First-principles data

Calculations on the beryllium zinc mercury telluride BeZnHg₃Te₅ [P1] with SevenNet-l3i5 (machine-learned potential) yield a speed of sound (shear waves, polycrystal) of 1.495 km/s and an elastic-constant Debye temperature T_D of 157.0 K. With HSE06, we obtain for Cd incorporated on the In sublattice (Cd(In)) (site 1 of 7) in In₇P₄As₃ [R3m] (site fraction 1/21) a computed gap between the highest occupied and lowest unoccupied levels of 0.000 eV. Calculations on the neutral Hf vacancy (V(Hf)) (next to 4 Se and 2 Te) in a sheet of HfSeTe (27-atom host supercell, chemical potentials taken from the elemental phases) with HSE06 (remark: doubtful: it includes the strain energy of another functional's geometry) yield a formation energy of 5.5 eV. Calculations on a (1 1 0) slab of PtCu intermetallic [Pmc2₁] (d_slab = 4.5 Å) with r²SCAN yield a work function Φ of 5.4 eV. With r²SCAN+rVV10, we obtain for the neutral S vacancy (V(S)) (site 1 of 4) in ordered W₀.₄Mo₀.₆S₀.₈Se₁.₂ [Cm] (supercell of 30 atoms) a computed largest spacing between adjacent energy levels near the Fermi level of 0.511 eV and a computed gap between the highest occupied and lowest unoccupied levels of 0.511 eV. With HSE12s, we obtain for FePt₂Ni intermetallic [C2/m] (remark: doubtful: the cell isn't fully relaxed) a cell volume per atom of 14 Å³ per atom. With HSE06, we obtain for the neutral Cs self-interstitial (Csᵢ) in cesium mercury aluminum fluoride CsHgAlF₆ [P312] (27-atom host supercell, chemical potentials taken from the elemental phases) a formation energy of -1.6 eV. Calculations on C substituting for N (site 2 of 5) in Hf3ZrTiN5 [R3m] (1 in 20) with r²SCAN+SOC yield an electronic DOS in a window of about ±0.4 eV centered on the Fermi energy of 0.318 states/eV per atom. With HSE06, we obtain for Hf substituting for Zn in ilmenite-type ZnGeO3 [R-3] (1 in 8) a computed largest spacing between adjacent energy levels near the Fermi level of 2.602 eV and a computed gap between the highest occupied and lowest unoccupied levels of 1.939 eV. Calculations on Zr incorporated on the Ti sublattice (Zr(Ti)) (site 2 of 3) in Ti₅MoCo₄ intermetallic [P4/mmm] (site fraction 1/20) with HSE12s yield an electronic DOS in a window of about ±0.4 eV centered on the Fermi energy of 0.618 states/eV per atom. With r²SCAN+SOC, we obtain for the (100) surface of WRu4Al3 [I4/mmm] (10.6 Å film) an electronic DOS in a window of about ±0.2 eV centered on the Fermi energy of 0.516 states/eV per atom. Calculations on a neutral Ru vacancy in Ru2CoPtAl4 [Cmmm] (32-atom cell) with PBEsol yield an electronic DOS in a window of about ±0.4 eV centered on the Fermi energy of 0.434 states/eV per atom, a spin polarisation near the Fermi level of 1.81 %, a total spin magnetic moment of the cell of 0.830 μB and a maximum site-projected spin moment of 0.331 μB. With r²SCAN, we obtain for the neutral Zn vacancy (V(Zn)) in Sc₄AgCu₂Zn intermetallic [R3̄m] (32-atom host supercell, chemical potentials taken from the elemental phases) a formation energy of 1.5 eV. Calculations on WMn2Al [Fm-3m] with PBEsol yield a formation energy per atom of -0.2 eV atom⁻¹. With r²SCAN, we obtain for the strontium tin telluride SrSn₂Te₃ [Pmc2₁] a cell volume per atom of 34 Å³ per atom. With r²SCAN+SOC, we obtain for Te incorporated on the S sublattice (Te(S)) in Y₅Se₅S₂ [C2/m] (site fraction 1/6) an electronic DOS in a window of about ±0.4 eV centered on the Fermi energy of 0.193 states/eV per atom. Calculations on the thallium gallium sulfide TlGa₃S₄ [I422] with r²SCAN yield a formation energy per atom of -0.6 eV atom⁻¹. Calculations on Sn incorporated on the Sb sublattice (Sn(Sb)) in Ti₄AuSbN₂ [P6̄m2] (site fraction 1/4) with PET-OMAD-S (machine-learned potential) yield a substitutional energy of -0.3 eV. With r²SCAN, we obtain for Sc incorporated on the Ca sublattice (Sc(Ca)) in cubic inverse perovskite Ca₃GeO (site fraction 1/24) (remark: doubtful: a reported test of magnetic order or of stability may not show what is said of it) a substitutional energy of 0.6 eV. Calculations on a neutral Cr vacancy in Ta2CrC3 [P-3m1] (48-atom cell, from the pure elements) with PBEsol yield a formation energy of 3.4 eV. Calculations on the ordered AlP₀.₄As₀.₆ (1 0 0) surface [C2] (d_slab = 13.3 Å) with HISS+SOC yield an ionisation energy of 5.5 eV. Calculations on neutral C in an interstitial position (Cᵢ) in Pt₅Cu intermetallic [P4/mmm] (platinum-rich, 24 atoms/cell) with PBEsol yield a formation energy of 2.0 eV. With LDA, we obtain for Ta incorporated on the Mg sublattice (Ta(Mg)) (site 1 of 2) in Mg₂SiO₄ [P3̄m1] (site fraction 1/8) (remark: doubtful: the moment doesn't fit the electron count, so bands are partly filled on this k-mesh) a computed largest spacing between adjacent energy levels near the Fermi level of 3.874 eV and a computed gap between the highest occupied and lowest unoccupied levels of 0.000 eV. When undoped Mg2SiO4 (forsterite, Pnma) is measured, the optical gap is 7.5 eV (single crystal, onset of absorption, possibly excitonic, band gap may be higher, optical transmission). Calculations on ordered Ba₀.₅Ca₀.₅O [Pnma] with rigid-ion Morse (force field) yield a cell volume per atom of 18 Å³ per atom. With rev-vdW-DF2, we obtain for Br incorporated on the S sublattice (Br(S)) (site 2 of 3) in palladium niobium sulfide PdNb₂S₆ [C2/m] (site fraction 1/18) (remark: doubtful: it includes the strain energy of another functional's geometry) a substitutional energy of 0.2 eV. With mBEEF, we obtain for neutral F in an interstitial position (Fᵢ) in rubidium potassium arsenide Rb₂KAs [P6₃/mmc] (32-atom host supercell, chemical potentials taken from the elemental phases) (remark: doubtful: it includes the strain energy of another functional's geometry) a formation energy of -4.9 eV. Calculations on the scandium niobium carbide ScNbC₂ [P6₃/mmc] with PET-MAD-S 1.6 (machine-learned potential) yield a formation energy per atom of -0.7 eV atom⁻¹. With mBEEF, we obtain for the titanium copper silver fluoride TiCuAgF₈ [P3m1] a net magnetic moment μ of 0.1 μ_B/atom. Calculations on the neutral Nb vacancy (V(Nb)) in NbWCr₂ intermetallic [P4/mmm] (32-atom host supercell, chemical potentials taken from the elemental phases) with HSE06 (remark: doubtful: it includes the strain energy of another functional's geometry) yield a formation energy of 5.3 eV. With optB86b-vdW, we obtain for the neutral P vacancy (V(P)) (site 2 of 2) in Al₇P₂As₃Sb₂ [R3m] (supercell of 56 atoms) (remark: doubtful) a total spin magnetic moment of the cell of 0.334 μB and a maximum site-projected spin moment of 0.020 μB. With HSE12, we obtain for a (0 0 1) slab of Au₅Zn₂ intermetallic [C2/c] (d_slab = 11.0 Å) a work function Φ of 4.7 eV. With PBEsol, we obtain for a neutral Fe antisite on the Pt site (Fe(Pt)) in Fe₉Pt₂Ni intermetallic [P4/mmm] (supercell of 48 atoms) an electronic DOS in a window of about ±0.4 eV centered on the Fermi energy of 1.206 states/eV per atom, a spin polarisation near the Fermi level of -29.79 %, a total spin magnetic moment of the cell of 100.8 μB and a maximum site-projected spin moment of 2.670 μB.